With r2SCAN+U, we obtain for francium lithium cobalt oxide (Fr2Li2CoO4) (P-1, #2) an electron effective mass at 6° from the b axis of 15 mₑ.
With r2SCAN+U, we obtain for Ca3Fe2Zr2SiO12 (I41/acd) an effective mass of electrons along the crystallographic c axis of 13 mₑ.
With r2SCAN+rVV10, we obtain for C12H32S2Si4 (P-1) an electron effective mass along a direction 9° from [01−1] of 1.1 mₑ, an effective mass of electrons (26° from the normal to the a–c plane) of 1.6 mₑ and an electron effective mass at 15° from the a axis of 2.2 mₑ.
Calculations on cesium thallium platinum oxide (Cs2Tl2PtO6) (C2/m, #12) with r2SCAN yield an effective electron mass at 7° to the c direction of 0.57 mₑ, an effective mass of electrons at an angle of 7° to the normal of the (100) plane of 0.73 mₑ and a m_e* along b of 0.74 mₑ.